Computed values

Compound, System, Functional, Remark, Result
the reaction SiClN(CH3)2* → N(CH3)2* + SiCl* on Si/Ti-terminated Ti5Si3(0001), -, harmonic transition-state theory on optB88-vdW//rev-vdW-DF2, the same calculation in rev-vdW-DF2 missed its lab check on barriers; the program warned about an electronic state, log10 of the rate constant of the forward reaction in s⁻¹ at 200 °C 1.2; log10 of the rate constant of the forward reaction in s⁻¹ at 300 °C 3.5; log10 of the rate constant of the forward reaction in s⁻¹ at 400 °C 5.0; log10 of the backward rate constant in site⁻¹ s⁻¹ at 300 °C and unit coverages 5.3
the reaction CH3CHCHC* → CH3CCHC* + H* on Rh(100), -, harmonic transition-state theory on optB88-vdW//rev-vdW-DF2, the same calculation in rev-vdW-DF2 missed its lab check on barriers, log10 of the rate constant of the forward reaction in s⁻¹ at 200 °C 5.6; log10 of the rate constant of the forward reaction in s⁻¹ at 300 °C 6.9; log10 of the rate constant of the forward reaction in s⁻¹ at 400 °C 7.7; log10 of the backward rate constant in site⁻¹ s⁻¹ at 300 °C and unit coverages 7.0
reaction H2O* + O* → 2 OH* on Al/Rh-terminated RhAl(110) precovered with 8.9 O per nm², A = 1.01 nm², harmonic transition-state theory on RPBE//rev-vdW-DF2, "the surface itself rearranges; the layer rearranges into a higher form than its reference, and a lower one may exist; may include a further rebuilding of the surface", "lg(kf/s⁻¹) at 200 °C, site-normalised, unit coverages 11.7; lg(kf/s⁻¹) at 300 °C, site-normalised, unit coverages 11.9; lg(kf/s⁻¹) at 400 °C, site-normalised, unit coverages 12.1; log10 of the backward rate constant in site⁻¹ s⁻¹ at 300 °C and unit coverages 3.6"
surface reaction TaBr5* + Al* ⟶ TaBr4* + AlBr* over Al-terminated Al3Ta(110) with 17.2 nm⁻² of preadsorbed Al, A = 1.4 nm², harmonic transition-state theory on RPBE//rev-vdW-DF2, "the saddle has no imaginary mode on a rigid slab; may be too fast, as any rise to the separated fragments isn't counted", "lg(kf/s⁻¹) at 200 °C, site-normalised, unit coverages 8.1; lg(kf/s⁻¹) at 300 °C, site-normalised, unit coverages 8.8; lg(kf/s⁻¹) at 400 °C, site-normalised, unit coverages 9.3"
surface reaction Ir(acac)(CO)(ads) → Ir(CO)(ads) + acac(ads) on Ir(100), acac: acetylacetonate, harmonic transition-state theory on rev-vdW-DF2, this method missed its lab check on barriers; the saddle is mainly another motion than the bond's breaking, log10 of the rate constant of the forward reaction in s⁻¹ at 200 °C 6.1; log10 of the rate constant of the forward reaction in s⁻¹ at 300 °C 7.4; log10 of the rate constant of the forward reaction in s⁻¹ at 400 °C 8.3; log10 of the backward rate constant in site⁻¹ s⁻¹ at 300 °C and unit coverages 6.8
reaction MoCp2* + O* → Mo(Cp)* + cyclo[CH(O)CHCHCHCH]* on Mo(321), -, harmonic transition-state theory on RPBE//rev-vdW-DF2, "an adsorbate's ring lies on the surface, and has nearly left its metal; the barrier may be far too high, as the path may not begin at the reactant's lowest pose; only an estimate, as no saddle converged", "lg(kf/s⁻¹) at 200 °C, site-normalised, unit coverages -15.9; lg(kf/s⁻¹) at 300 °C, site-normalised, unit coverages -10.7; lg(kf/s⁻¹) at 400 °C, site-normalised, unit coverages -7.0"
decomposition of adsorbed RuH(PF3)4 to adsorbed RuH(PF3)3 and adsorbed PF3 on Al/Ru-terminated RuAl(110), -, harmonic transition-state theory on optB88-vdW//rev-vdW-DF2, "the same calculation in rev-vdW-DF2 missed its lab check on barriers; a lower path, on which other bonds change too, may exist", log10 of the rate constant of the forward reaction in s⁻¹ at 200 °C 10.1; log10 of the rate constant of the forward reaction in s⁻¹ at 300 °C 10.7; log10 of the rate constant of the forward reaction in s⁻¹ at 400 °C 11.2; log10 of the backward rate constant in site⁻¹ s⁻¹ at 300 °C and unit coverages -0.4
the reaction Si2H6* → SiH3SiH2* + H* on Si-terminated TiSi(210) (axes b < c < a), -, harmonic transition-state theory on r2SCAN+rVV10//rev-vdW-DF2, "the same calculation in rev-vdW-DF2 missed its lab check on barriers; an adsorbate has partly split; the barrier may be far too high, as the path may not begin at the reactant's lowest pose; no saddle, as the path falls straight to the products", log10 of the rate constant of the forward reaction in s⁻¹ at 200 °C 10.0; log10 of the rate constant of the forward reaction in s⁻¹ at 300 °C 10.5; log10 of the rate constant of the forward reaction in s⁻¹ at 400 °C 10.9